Computed values

Compound, Symmetry, Theory, Remark, Maximum zone-center phonon frequency (no LO-TO splitting) [cm⁻¹]
half-Heusler TaFeSb, "F-43m, no. 216", PET-OMat-S (machine-learned potential), without LO-TO splitting, 259